DFT results

Compound	Case	Functional	Remark	Adsorption energy with surface reaction, referenced to the gas-phase molecule (exothermic negative) [eV]
NF3 on NH2/H-terminated Si(100)-(2×1), one of each per dimer, with the NH2 groups all on one side of the dimer row	coverage 0.85 per nm², reacted: split into N (on Si) and 3 × F (on Si), 3 F-N bonds opened	r²SCAN+rVV10	not checked against measurements; other products may be lower	-11.21